{"compound": "Hf2Ti2NbC4N", "space_group": "Imm2", "method": "SevenNet-0 (machine-learned potential)", "bulk modulus B0 [GPa]": 261}
{"compound": "Si3GeO8", "space_group": "C2", "method": "DFT-PBEsol", "bulk modulus B0 [GPa]": 15}
{"compound": "Ti2NbVSi8", "space_group": "C222", "method": "MACE-MPA-0 (machine-learned potential)", "bulk modulus B0 [GPa]": 163}
{"compound": "Hg3Sb2S2Cl8", "space_group": "C2/m", "method": "SevenNet-l3i5+D3(BJ) (machine-learned potential)", "bulk modulus B0 [GPa]": 26}
{"compound": "SnGeSi22", "space_group": "P1", "method": "PET-OMAD-S (machine-learned potential)", "bulk modulus B0 [GPa]": 84}
{"compound": "ScTaInC", "space_group": "P-6m2", "method": "PET-OMAD-S (machine-learned potential)", "bulk modulus B0 [GPa]": 120}
{"compound": "YScTa2O8", "space_group": "P2", "method": "SevenNet-0+D3(BJ) (machine-learned potential)", "bulk modulus B0 [GPa]": 133}
{"compound": "Al3In5P2As2Sb4", "space_group": "Cm", "method": "PET-OMat-S+D3(BJ) (machine-learned potential)", "bulk modulus B0 [GPa]": 54}
{"compound": "Zn2SnGeO6", "space_group": "R3", "method": "rigid-ion Morse (force field)", "bulk modulus B0 [GPa]": 165}
{"compound": "MnFeCo", "space_group": "P3m1", "method": "MEAM (force field)", "bulk modulus B0 [GPa]": 175}
{"compound": "ZrNiSi2", "space_group": "Pmn21", "method": "PET-OMat-S (machine-learned potential)", "bulk modulus B0 [GPa]": 139}
{"compound": "Ca3Au3PSb2", "space_group": "P-6", "method": "PET-OMat-S (machine-learned potential)", "bulk modulus B0 [GPa]": 58}
{"compound": "BaSrAlGa7", "space_group": "Cm", "method": "MACE-MPA-0 (machine-learned potential)", "bulk modulus B0 [GPa]": 45}
{"compound": "SnGe3Si8", "space_group": "Cm", "method": "GFN1-xTB (tight binding)", "bulk modulus B0 [GPa]": 78}
{"compound": "Fe2CoNi", "space_group": "I4/mmm", "method": "MEAM (force field)", "remark": "doubtful: it relaxed to a cell whose proportions differ from the given one's by over 8%", "bulk modulus B0 [GPa]": 199}
{"compound": "Zn6Se3Te2S", "space_group": "P1", "method": "Stillinger-Weber (force field)", "bulk modulus B0 [GPa]": 82}